Calculations on BaLaZr₂O₆ (barium lanthanum zirconium oxide) in P4/mmm, no. 123 (with the lattice vectors of BaLaTi₂O₆) with DFT (PBEsol) yield a density of states within about 0.2 eV of the Fermi level of 0.287 states/eV per atom.
Calculations on YSi₂ (yttrium silicide) in C2/m, no. 12 with HSE12+SOC yield a density of states within about 0.2 eV of the Fermi level of 0.261 states/eV per atom.
Calculations on the Ti-Ta-Mo-Ru compound TiTaMoRu₃ in P3m1, no. 156 with SOGGA yield a density of states within about 0.2 eV of the Fermi level of 1.221 states/eV per atom.
With DFT (r2SCAN), we obtain for the La-Ag-Zn compound La₂AgZn₃ in Cm, no. 8 a density of states within about 0.2 eV of the Fermi level of 0.799 states/eV per atom, a Drude plasma energy (mean over directions) of 3.482 eV and a resistivity times mean free path, ρλ (mean over directions) of 15.51 10⁻¹⁶ Ω m².
Calculations on the Pd-Ni compound Pd₂Ni in I4/mmm, no. 139 (+3% strain along [001], no Poisson relaxation) with DFT (r2SCAN) yield a density of states within about 0.2 eV of the Fermi level of 0.930 states/eV per atom, a mean Fermi velocity of 3.909 10⁵ m/s, a spin polarisation near the Fermi level of -71.13 %, a largest spin moment on one atom of 1.076 μB, an energy relative to the unstrained cell of 8.686 meV/atom and a uniaxial stress, positive in tension of 6.397 GPa.
Calculations on the Hg-Ag compound Hg₃Ag in Cmmm, no. 65 with hybrid DFT (HSE06) yield a density of states within about 0.2 eV of the Fermi level of 0.251 states/eV per atom and a mean Fermi velocity of 12.35 10⁵ m/s.
With SCAN+rVV10, we obtain for the Pt-In compound PtIn₂ in Fm3̄m, no. 225 a density of states within about 0.2 eV of the Fermi level of 0.356 states/eV per atom and a mean Fermi velocity of 11.86 10⁵ m/s.
Calculations on CCaNPt in P4/nmm, no. 129 with DFT-LDA yield a density of states within about 0.2 eV of the Fermi level of 0.213 states/eV per atom.
With HISS, we obtain for PtTe (platinum telluride) in R3̄m, no. 166 (+1.6% biaxial strain parallel to (0001), zero out-of-plane strain) a density of states within about 0.2 eV of the Fermi level of 0.373 states/eV per atom and a mean Fermi velocity of 9.376 10⁵ m/s.
Calculations on VTe2 in P-3m1 with r2SCAN+D3(BJ) (remark: doubtful: the cells may be in different spin or electronic states, so their differences needn't come from the stated change) yield a density of states within about 0.2 eV of the Fermi level of 0.727 states/eV per atom, a mean Fermi velocity of 2.459 10⁵ m/s, a spin polarisation near the Fermi level of 73.56 % and a largest spin moment on one atom of 1.635 μB.
With DFT (r2SCAN), we obtain for La₃ScO (lanthanum scandium oxide) in Pm3̄m, no. 221 a density of states within about 0.2 eV of the Fermi level of 0.909 states/eV per atom, a Drude plasma energy (mean over directions) of 4.250 eV and a resistivity times mean free path, ρλ (mean over directions) of 13.13 10⁻¹⁶ Ω m².
With DFT (r2SCAN), we obtain for AsIn₃N₂ in P3m1, no. 156 a density of states within about 0.2 eV of the Fermi level of 0.140 states/eV per atom.
With HSE03+SOC, we obtain for VW3N4 in Amm2 a density of states within about 0.2 eV of the Fermi level of 0.433 states/eV per atom.
With AM05, we obtain for the Ni-In compound Ni₃In in Pm3̄m, no. 221 (ε_[001] = -1.2%, uniaxial) a density of states within about 0.2 eV of the Fermi level of 1.079 states/eV per atom, a mean Fermi velocity of 2.247 10⁵ m/s, a spin polarisation near the Fermi level of -46.69 % and a largest spin moment on one atom of 0.256 μB.
Calculations on the Y-Cu-Ga-Al compound Y₃CuGa₂Al₃ in P6̄2m, no. 189 with DFT (r2SCAN) yield a density of states within about 0.2 eV of the Fermi level of 0.386 states/eV per atom.
Calculations on the Zr-Au compound ZrAu in Pmma, no. 51 with DFT-LDA yield a density of states within about 0.2 eV of the Fermi level of 1.011 states/eV per atom and a mean Fermi velocity of 3.506 10⁵ m/s.
With hybrid DFT (HSE06), we obtain for LaRu2SiAs in I4mm a density of states within about 0.2 eV of the Fermi level of 0.330 states/eV per atom.
Calculations on SrAg₄P₂ (strontium silver phosphide) in R3̄m, no. 166 with DFT (PBEsol) yield a density of states within about 0.2 eV of the Fermi level of 0.122 states/eV per atom, a shear modulus (Hill average) of 24.86 GPa, a Young's modulus (Hill average) of 67.44 GPa, an elastic constant C11 of 142.4 GPa, an elastic constant C12 of 75.55 GPa and an elastic constant C13 of 45.53 GPa.
With r2SCAN+D3(BJ), we obtain for 1T-S₂V (ε_[112̄0] = -1.2%, uniaxial) a density of states within about 0.2 eV of the Fermi level of 0.341 states/eV per atom, a mean Fermi velocity of 1.800 10⁵ m/s, a spin polarisation near the Fermi level of 52.42 %, a largest spin moment on one atom of 1.055 μB, an energy relative to the unstrained cell of 1.126 meV/atom and a uniaxial stress, positive in tension of -1.588 GPa.
With DFT (PBEsol), we obtain for the Ag-Cu compound AgCu₈ in I4/mmm, no. 139 a density of states within about 0.2 eV of the Fermi level of 0.304 states/eV per atom, a shear modulus (Hill average) of 53.98 GPa, a Young's modulus (Hill average) of 145.7 GPa, an elastic constant C11 of 252.1 GPa, an elastic constant C12 of 91.31 GPa and an elastic constant C13 of 141.0 GPa.
Calculations on the V-Mo compound VMo in Cmmm, no. 65 with WC yield a density of states within about 0.2 eV of the Fermi level of 0.851 states/eV per atom and a mean Fermi velocity of 5.303 10⁵ m/s.
With DFT (PBEsol), we obtain for CSi₅ in I4̄m2, no. 119 (under 2.5 GPa pressure) a density of states within about 0.2 eV of the Fermi level of 0.069 states/eV per atom.
With LDA+SOC, we obtain for the La-Zn-Ag compound LaZn₄Ag₂ in I4/mmm, no. 139 a density of states within about 0.2 eV of the Fermi level of 0.291 states/eV per atom.
Calculations on ordered RuCuZn₁.₅Cd₀.₅ in Fmmm, no. 69 (biaxially strained by +2% in the (001) plane) with DFT (PBEsol) yield a density of states within about 0.2 eV of the Fermi level of 0.472 states/eV per atom, an energy relative to the unstrained cell of 8.556 meV/atom and a mean in-plane stress, positive in tension of 4.718 GPa.
With r2SCAN+SOC, we obtain for Al3BN2As2 in P3m1 (on the lattice of Al3BN2P2) a density of states within about 0.2 eV of the Fermi level of 0.083 states/eV per atom.
Calculations on ε-Cu3Sn in Pmmn (+1.6% biaxial strain in the (001) plane) with LDA (VWN) yield a density of states within about 0.2 eV of the Fermi level of 0.260 states/eV per atom.
With HSE12, we obtain for CsCl-type RuTi a density of states within about 0.2 eV of the Fermi level of 0.123 states/eV per atom.
Calculations on SeSnTe in P3̄m1, no. 164 (with the lattice vectors of PtSeTe) with rVV10 yield a density of states within about 0.2 eV of the Fermi level of 0.468 states/eV per atom.
With AM05, we obtain for W₂GaC (tungsten gallium carbide) in P6₃/mmc, no. 194 (under 1.5 GPa pressure) a density of states within about 0.2 eV of the Fermi level of 0.515 states/eV per atom.
With DFT (PBEsol), we obtain for AlGa₂Ge (aluminum gallium germanide) in P4/mmm, no. 123 a density of states within about 0.2 eV of the Fermi level of 0.383 states/eV per atom, a Drude plasma energy (mean over directions) of 11.12 eV, a Drude plasma energy (in the basal plane) of 10.95 eV, a Drude plasma energy (along c) of 11.45 eV, a resistivity times mean free path, ρλ (mean over directions) of 6.123 10⁻¹⁶ Ω m² and a resistivity times mean free path, ρλ (in the basal plane) of 6.305 10⁻¹⁶ Ω m².
Calculations on Ba₂InAuAs₂ (barium indium gold arsenide) in P6̄m2, no. 187 with DFT (PBEsol) yield a density of states within about 0.2 eV of the Fermi level of 0.600 states/eV per atom.
With WC, we obtain for YFe₂S₃ (yttrium iron sulfide) in P3̄m1, no. 164 (remark: not the ground state) a density of states within about 0.2 eV of the Fermi level of 1.197 states/eV per atom, a spin polarisation near the Fermi level of -84.99 % and a largest spin moment on one atom of 3.160 μB.